Task: estimate the r2SCAN result for an O atom (bonded to 2 In and 2 Zn at 1.98 to 2.30 Å) in a-InGaZnO (In:Ga:Zn = 5:1:6) (defect-free, melt-quenched sample 3) (remark: such values missed their lab check; a learned potential made the glass).
Answer: oxygen-17 quadrupolar coupling C_Q -2.27 MHz and η (EFG) 0.23

Task: estimate the HSE06 on r²SCAN geometries result for an O atom (bonded to 1 In and 3 Zn; 3.01 Å from the defect) at an O vacancy holding one H (charge +1; as H on metal; the missing O was bonded to 4 Zn; nearest metals Zn at 2.0 Å, Zn at 2.1 Å, Zn at 2.2 Å, Zn at 2.6 Å and Zn at 3.6 Å) in non-crystalline In-Zn oxide of metal composition In:Zn = 1:5 (remark: such values missed their lab check; a learned potential made the glass; includes a lasting rearrangement of the glass).
Answer: oxygen-17 quadrupolar coupling C_Q -1.74 MHz